| Compound | Symmetry | System | Theory | Distance between the Ga-As neighbours that the load stretches most (at 38.5% shear strain) [Å] | Distance between the Ga-As neighbours that the load stretches most (at 42% shear strain) [Å] | Distance between the Ga-As neighbours that the load stretches most (at 45.5% shear strain) [Å] |
|---|---|---|---|---|---|---|
| gallium(III) arsenide | F-43m | ordered alloy formed by replacing 1 out of every 8 Ga atoms with Cd, charge-neutral Ga7CdAs8 cell with F-43m symmetry, sheared on the (111) plane in the [11-2] direction, remaining stresses relaxed to zero | DFT (r2SCAN) | 2.611 | 2.632 | 2.658 |